r²SCAN run on a-In–Ga–Zn–O with cation ratio In:Ga:Zn = 2:1:1, In atom (bonded to 6 O; 3.85 Å from the defect) at an O vacancy with one H 2.6 Å away (charge -1; as H on metal; the missing O was bonded to 2 In and 2 Zn; the metals nearest to the vacant site are Zn at 1.6 Å, In at 1.9 Å, In at 2.1 Å, Zn at 2.5 Å and Zn at 3.5 Å) (remark: not checked against measurements; a learned potential made the glass; metals trap two of the electrons, and in HSE06 such forms are almost never as stable as charge +1; without the cell's charged background, about 0.2 eV higher per unit of positive charge; with the core hole its sign may differ) finished: In 1s XPS binding energy shift (initial-state approximation) referenced to the mean of all In sites in the defect-free film = -0.01 eV, In 1s binding energy shift in the initial-state approximation, relative to the same atom without the defect = 0.10 eV
r²SCAN+rVV10 run on otherwise H-terminated Si(001)-2×1, band of the twist of GeH2 bonded to two Ge (one mode per cell) at the reacting site after the step Ge2H6(g) → Ge2H5* + H* (at the two atoms of one dimer (bare Si and bare Ge)), in-plane cell area of 2.4 nm² (remark: the product may have lower forms) finished: proportion of the band due to the named motion = 67 %
r²SCAN+rVV10 run on layered hexagonal phase of ZnO with zirconium on 2.08% of the cation sites and a compensating cation-vacancy concentration of 2.08% of those sites, constrained to stay flat, 0 GPa, Zn46ZrO48 quasirandom supercell, single configuration (remark: not checked against measurements) finished: ΔE relative to wurtzite = 82.5 meV per formula unit
HSE06 run on interstitial H near the interface of nitrided SiO2 on the polar faces of 4H-SiC, 0.2 Å into the amorphous SiO2 from interface 2, the C face, (000-1), of 4H-SiC against nitrided SiO2, bonded to 1 N at charge +1, bonded to 1 C at charge -1 (remark: one site in one model; its rebonding leaves an atom further out short of a bond) finished: total spin magnetization in charge state -1 = 0.00 μB, nearest-neighbour distance of the H atom (H–C), q = -1 = 1.092 angstrom, intrinsic atomic orbital charge, H atom, q = -1 = 0.20 e
ωB97M(2) with measured sublimation enthalpies run on reaction Rh(MeCp)(chd)(g) + 3 N2H4(g) → Rh(s) + C6H6(g) + 6 HCN(g) + 15/2 H2(g), chd: 1,3-cyclohexadiene (remark: the same calculation in ωB97M-V missed its lab check) finished: enthalpy change of the reaction at 298 K = 4.52 eV
r²SCAN run on excess Mn atom dissolved in methylated organosilicate (SiCOH), one –CH3 per Si, charge q = +1, average of all cells (remark: the glass is a bond-switching model) finished: Bader net charge qB of Mn at the initial site of the migration path = 0.90 e, total magnetic moment in the initial state of migration = 6 μB, shortest interatomic distance to Mn in the initial state of migration = 2.23 angstrom, distortion energy of the amorphous matrix in the initial state of migration = 0.67 eV
r²SCAN run on NbB2 in P6/mmm, interstitial Ge (remark: not checked against measurements; the ideal crystal is unstable in this method; it pushes an atom of B off its site) finished: dissolution energy of Ge, referenced to bulk Ge = 9.38 eV
r²SCAN run on Si on Ga's site with added H near the interface of Al2SiO5 on GaN(0001), 3.5 Å into the GaN from interface 1, the Ga face, (0001), of GaN against Al2SiO5 (remark: one site in one model; not checked against measurements) finished: H binding energy Eb (free-atom reference, positive if bound, EF at the GaN CBM) = 0.95 eV
r²SCAN run on amorphous SiO2 with 4.1 Si-CH3 per nm², one impact of a neutral 15 eV Ar atom, incident along the normal, on a line that passes 0.98 Å from H 1.2 Å above the top and 1.54 Å from H 1.4 Å above the top, slab at 0 K, at the moment of the greatest force on the projectile (remark: not checked against measurements; one trajectory, not a mean; a learned potential made the glass) finished: relative potential energy (reference: substrate at rest, projectile far from the surface) = 5.44 eV
HISS run on low-density amorphous InGaZnO4 (mass density 5.24 g/cm³) containing an O_i defect (remark: a learned potential made the glass; not checked against measurements; it may sooner change its charge at some sites; a lower hop is often missed; the sites that gave a value needn't be typical) finished: standard deviation over sites of the lowest single-hop barrier (charge -2, the spare oxide ion moves on) = 0.48 eV
PBE0-D3(BJ)/SMD//B3LYP-D4 run on the aqueous oxidation of the Si-Si bond of Si(OH)3-SiH2CH3 (a cluster model of carbon-doped silicon) by H2O2, 3 further explicit waters, etchant at 1 mol/L, multistep oxidation (remark: this method missed its lab check) finished: activation free energy at 25 °C (largest rise from the reactants or any earlier minimum) = 91.0 kJ mol⁻¹, log10 of the pseudo-first-order Eyring rate constant per bond in s⁻¹ at 25 °C and 1 mol/L etchant = -3.1
HSE06+D3(BJ) run on V_S + F near the interface of amorphous HfO2 on single-layer WS2, defect depth 1.5 Å from interface 1, host monolayer WS2 (remark: one site in one model) finished: total spin magnetization in charge state +1 = 0.00 μB, nearest-neighbour distance of the F atom (F–W), q = +1 = 2.201 angstrom, intrinsic atomic orbital charge, F atom, q = +1 = -0.47 e
r²SCAN run on Si vacancy near the Al2O3/4H-SiC(0001) interface, z = 5.9 Å on the 4H-SiC side of interface 1 (Si-face (0001) 4H-SiC against Al2O3), bonded to 4 C atoms (remark: one site in one model; the same calculation in HSE06 missed its lab check) finished: Hubbard U of the defect level, U_eff, with q = -2 as the middle charge state = 0.31 eV, Hubbard U of the defect level, U_eff, with q = -3 as the middle charge state = 0.48 eV
r²SCAN run on V_O + S near the interface of m-HfO2(001) on amorphous SiO2, within monoclinic HfO2, 0.2 Å away from interface no. 1 (remark: one site in one model; the defect moves or rebonds away from this site; not checked against measurements) finished: passivation reaction energy (negative if exothermic) exchanging atoms with orthorhombic S8 (Fermi level at mid-gap of monoclinic HfO2) = -0.04 eV, passivation reaction energy (negative if exothermic) from H2S, releasing H2 (Fermi level at mid-gap of monoclinic HfO2) = 0.24 eV
RPBE//rev-vdW-DF2 run on reaction CH3OH* → CH3* + OH* on Mo(321) precovered with 1.2 PhEt per nm², 1.67 nm² cell, PhEt: ethylbenzene finished: activation energy from the adsorbed reactant = 0.90 eV, reverse reaction barrier with respect to separately adsorbed products = 3.34 eV
HSE06 ΔSCF on r²SCAN+rVV10 geometries run on amorphous Ta2O5 surface with OH at an areal density of 4.7 nm⁻², surface O atom (bonded to 2 Ta, and to Zr of the adsorbate; 1.7 Å below the adsorbate-free surface's top heavy atom) beside the adsorbed product of the step O-Zr(NMe2)3* + H2O → O-Zr(NMe2)2(OH)* + HNMe2 (earlier: Zr(NMe2)4 binds at O-H and loses NMe2 as HNMe2), θ = 0.79 nm⁻² (remark: its lab check passed, but had no case like this; one small patch, and a learned potential made the glass; the surface is metastable, as it has a lower form; one NMe2 had taken a further hydrogen beforehand, which the equation doesn't show; the product may have lower forms) finished: O 1s BE (vs. E_vac of the adsorbate-free surface, one-point calibration to experiment) = 535.25 eV, O 1s core-level shift with respect to the substrate line = -0.07 eV
rev-vdW-DF2 run on the reaction Al(CH3CH(CH2)CH3)Cl* → Al(CH3CH(CH2)CH3)* + Cl* on Al-terminated D023-ZrAl3(110) finished: Al–Cl distance in the transition state, breaking bond = 3.19 angstrom, rigid-slab imaginary frequency at the first-order saddle point, given as a positive number = 42 cm-1, transition-state net Bader charge of the adsorbate = -0.82 e, zero-point energy contribution to the forward activation barrier = 0.00 eV
r²SCAN+rVV10 run on HfO2 in the orthorhombic Pbcn structure with 6.25% Y and 6.25% Ta substitution on the cation sublattice, lattice-matched to the polar phase's (001) plane under 0% biaxial strain, own minimum-energy orientation, cation disorder from a single Hf28Y2Ta2O64 SQS finished: average Bader charge of Y = 2.27 e, average Bader charge of Hf = 2.74 e, average Bader charge of Ta = 3.05 e, average Bader charge of O = -1.37 e
HSE06 run on ordered Hf0.5Zr0.5O2 in Pc, No. 7, substitutional Rh impurity at the Hf site, polar orthorhombic phase, Hf and Zr in alternate (001) planes, charge +1, spin 1, about C1 symmetry, nucleus: Zr with 7 O at 2.06 to 2.28 Å, 3.64 Å from the atom with the most spin (remark: hardly checked against measurements for such a metal; the isotropic part is numerically unsure by about 3 MHz; the isotropic part lacks core polarization) finished: A(⁹¹Zr) principal value (smallest in magnitude) = -3.76 MHz, intermediate-magnitude principal value of the ⁹¹Zr hyperfine tensor = -3.98 MHz, ⁹¹Zr principal hyperfine coupling constant of largest magnitude = -6.87 MHz
PBEsol run on diffusion of the interstitial C along the coincidence interface of tetragonal WSi2(110) with Ta-terminated WC-type TaN(0001), surface cell ratio 4:9, misorientation 0.2°, ε1 = 3.1% and ε2 = 2.3% in TaN (remark: the same calculation in r2SCAN missed its lab check; an idealized interface) finished: defect segregation energy, E_seg, from the WSi2 bulk to the boundary (negative for attraction) = -4.20 eV
HSE06 on r²SCAN geometries run on amorphous In-Ga oxide (In:Ga = 3:1), In atom (neighbours O at 2.11, 2.14, 2.27, 2.28 and 2.37 Å; H at 1.84 Å; nearest metal Ga at 3.30 Å; 1.84 Å from the defect) at interstitial H (charge -1; as H on metal; nearest metals In at 1.8 Å, In at 2.1 Å, In at 2.8 Å, In at 2.9 Å and In at 3.5 Å) (remark: such values missed their lab check, which had only other elements; a learned potential made the glass; usually not the lowest form at this charge; the sign means little, as η is near 1) finished: ¹¹⁵In nuclear quadrupole coupling constant (C_Q) = 251 MHz, quadrupolar asymmetry parameter ηQ = 0.87
r²SCAN with a full core hole run on a-GaZnO (Ga:Zn = 1:1), O atom (neighbours Ga at 1.90 Å (which has 4 O), Zn at 1.99 Å (4 O), Zn at 2.15 Å (5 O), Zn at 2.21 Å (4 O); 2.55 Å from the defect) at an O vacancy (charge 0; the missing O was bonded to 2 Ga and 1 Zn; nearest metals Zn at 1.5 Å, Ga at 1.6 Å, Ga at 2.5 Å, Zn at 3.0 Å and Ga at 3.3 Å), 1 eV broadening applied, energy calibrant: measured ZnO peak (remark: not checked against measurements; a learned potential made the glass) finished: maximum cross-section σ_max of the 1st of 4 O K-edge absorption peaks = 1.15 Mb, O K-edge XAS peak cross-section (peak 2 of 4) = 1.10 Mb, oxygen K-edge X-ray absorption cross section at peak 3 of 4 = 0.50 Mb, oxygen K-edge X-ray absorption cross section at peak 4 of 4 = 0.48 Mb
r²SCAN run on rutile SnO2 in P42/mnm, Cd on Sn's site, net spin 1 μB at charge -1 and 0 μB at charge -2 (remark: such barriers missed their lab check, and real ones can be far lower) finished: classical activation energy for electron capture at charge -1, from the CC diagram = 0.05 eV, electron capture barrier from Marcus theory (initial charge state -1) = 0.08 eV, nonradiative hole capture barrier in the Marcus approximation, charge state -2 before capture = 0.04 eV
r²SCAN run on B diffusion along the coincidence interface of W(001) with TiN(001), surface cell ratio 8:9, misorientation 45°, ε1 = -0.2% and ε2 = -0.2% in TiN (remark: this method missed its lab check; an idealized interface) finished: B interstitial migration barrier along [010] = 3.23 eV, B interstitial migration barrier along [-100] = 3.23 eV